Computed values

crystal  space group  case  functional  remark  result  observed
LiMnNbO4  P4322  N substituting for O (site 1 of 2), 1 in 16  PBE  -  a 6.057 Å; c-axis length 8.884 Å; average distance from the impurity site to its closest neighbour 1.870 Å; ΔV<sub>atom</sub>/V<sub>atom</sub> -1.035 %  -
Mg2Ge2As3P  C2  -  SevenNet-0 (machine-learned potential)  -  shear sound speed (polycrystalline) 2.061 km s⁻¹; Θ<sub>D</sub> (elastic) 237.1 K  -
zinc-blende InAs  F-43m  -  HSE06  -  theoretical bandgap energy 0.24 eV  band gap = 0.35 eV (zincblende, 298 K, direct)
MgZn<sub>2</sub>Si<sub>2</sub>GeP<sub>6</sub>  Cm, no. 8  -  r2SCAN  -  volumetric mass density 3.227 g cm⁻³; mean NN distance 2.268 Å; a 6.632 Å; cell length b 11.47 Å; c-axis length 6.356 Å; conventional unit cell angle β 90.11 deg  -
InGaAlP3  P3m1  -  PET-OMat-S (machine-learned potential)  -  B<sub>0</sub> 71 GPa  -
δ′-dititanium nitride  I4<sub>1</sub>/amd, no. 141  (100) surface, 6.2 Å film  PBEsol  -  mean NN distance 2.008 Å; distance between the top and bottom atomic planes of the slab 4.388 Å; minimum interatomic distance 1.947 Å  -
HfTiN2  P-6m2  (11-20) surface, 9.0 Å film  LDA  -  density of states N(E) averaged over approximately E<sub>F</sub> ± 0.2 eV 0.583 states/eV per atom  -
tantalum diselenide  P6<sub>3</sub>/mmc, no. 194  arsenic substituting for selenium (As<sub>Se</sub>), 1 in 16  rev-vdW-DF2  -  density of states N(E) averaged over approximately E<sub>F</sub> ± 0.4 eV 0.671 states/eV per atom  -
PbSn<sub>3</sub>O<sub>4</sub>  Amm2, no. 38  freestanding sheet, 2 layers  LAK  doubtful  IP 3.70 eV  -
ordered NbAs<sub>0.25</sub>P<sub>0.75</sub>  Pmm2, no. 25  zirconium substituting for niobium (Zr<sub>Nb</sub>) (site 3 of 4), under -2% of biaxial strain in the (001) plane ({001} on the underlying tetragonal axes), 25% Zr  WC  -  density of states N(E) averaged over approximately E<sub>F</sub> ± 0.4 eV 0.521 states/eV per atom  -
PdAu  -  (11-20) slab, about 8 Å thick ({110} on the underlying cubic axes)  RPBE  -  density of states N(E) averaged over approximately E<sub>F</sub> ± 0.2 eV 0.988 states/eV per atom  -
PdGa<sub>2</sub>Al<sub>2</sub>Ge  R3m, no. 160  (11-20) surface, 6.4 Å film  PBEsol  -  mean NN distance 2.536 Å; distance between the top and bottom atomic planes of the slab 4.848 Å; minimum interatomic distance 2.485 Å  -
TaMoSe<sub>4</sub>  Pmmn, no. 59  freestanding sheet, 1 layer  LDA  -  density of states N(E) averaged over approximately E<sub>F</sub> ± 0.2 eV 0.613 states/eV per atom  -
lithium aluminum hydride  P-43m, no. 215  (110) surface, 14.2 Å film  HSE06  -  electron affinity (EA) 2.99 eV  -
rock-salt potassium chloride  -  (001) surface, 9.4 Å film  PET-OMAD-S (machine-learned potential)  -  surface energy 0.13 J m⁻²  surface energy = 0.11 J/m² ((001) face, extrapolated to 0 K, cleavage or contact angle)
B20 cobalt monogermanide  P2<sub>1</sub>3, no. 198  indium substituting for germanium (In<sub>Ge</sub>), 1 in 16  LDA  doubtful: it includes the strain energy of another functional's geometry  substitutional energy 1.01 eV  -